Computed values

LaCoNiAs2 (No. 67) / r²SCAN-L / DOS near EF (about ±0.4 eV): 0.616 states/eV per atom
CV2 (No. 164), Br on the C site, 1 out of 9 / HSE06 hybrid DFT / DOS near EF (about ±0.4 eV): 0.454 states/eV per atom
Ga4AlAsSb4 (No. 160), In on the Al site, 1 out of 4 / DFT (PBEsol) / DOS near EF (about ±0.4 eV): 0.058 states/eV per atom
CrMoB (P4/nbm) / DFT (PBEsol) / DOS near EF (about ±0.4 eV): 0.753 states/eV per atom
Pd5SnP (P4/mmm), In substituting for Sn, 1 in 4 / DFT (PBEsol) / DOS near EF (about ±0.4 eV): 0.354 states/eV per atom
Ba8Mg (No. 139) / TPSS / DOS near EF (about ±0.4 eV): 1.510 states/eV per atom
Pd3Al (No. 127), Si on the Al site, 1 out of 8 / r2SCAN meta-GGA / DOS near EF (about ±0.4 eV): 0.495 states/eV per atom
U2AsN2 (No. 164) / DFT-LDA / DOS near EF (about ±0.4 eV): 1.839 states/eV per atom / electron spin polarization in an energy window around EF: 41.76 % / largest atomic spin magnetic moment: 0.818 μ_B [measured: ordered moment = 1.3 μB (for U, 4.2 K)]